Calculated properties

## 4H-SiC (P63mc), F on C's site next to P on C's site
DFT-HSE06 results
remark: F_C–P_C(+4) may not be converged; shallow levels aren't counted
highest stable charge: 4 e

## monoclinic ZrO2 (P21/c, #14), nitrogen-on-oxygen substitution (NO)
DFT-HSE06 results
remark: shallow levels aren't counted
highest stable charge: 5 e
lowest stable charge: -1 e

## ferroelectric orthorhombic HfO2, hydrogen–tantalum defect pair (H_i–Ta_Hf)
DFT-HSE06 results
remark: shallow levels aren't counted
highest stable charge: 2 e

## Si, carbon–arsenic defect pair (C_i–As_Si)
DFT-HSE06 results
remark: shallow levels aren't counted
highest stable charge: 1 e
lowest stable charge: -1 e